Simulation summary

compound	symmetry	functional	mean Sr Bader volume [Å3]	mean Pd Bader volume [Å3]	mean In Bader volume [Å3]
intermetallic Sr$_{3}$Pd$_{2}$In$_{9}$	#71	r²SCAN	20.2	24.4	27.5